First-principles data

Si(111), with one H on each top Si atom, etch step I(g) → I (on the site's own Ge), with the surface's Ge-I parted (the first reaction of I• near the Ge-Si back bond of (*Si)GeI3), 1.15 nm² cell; RPBE//r2SCAN+rVV10 (remark: r2SCAN+rVV10 missed its lab check on barriers; a barrierless path may exist; another bond may react more easily; semilocal DFT tends to lower or remove radicals' barriers); forward activation barrier starting from the adsorbed reactant: 0.80 eV; reverse barrier: 0.78 eV